At the G₀W₀@HSE06 with spin-orbit coupling level, Sr2AuSb (space group Fm-3m, #225) shows an inversion energy by G0W0 (negative if inverted) of 0.91 eV and a margin of the class by G0W0 of 0.91 eV.

According to G₀W₀@HSE06 with spin-orbit coupling, Sc2NiS (space group Cmcm, #63) has an inversion energy by G0W0 (negative if inverted) of 0.17 eV and a margin of the class by G0W0 of 0.17 eV.

According to G₀W₀@HSE06 with spin-orbit coupling, In2GeSe (space group I-42d, #122) has an inversion energy by G0W0 (negative if inverted) of 0.49 eV and a margin of the class by G0W0 of 0.49 eV.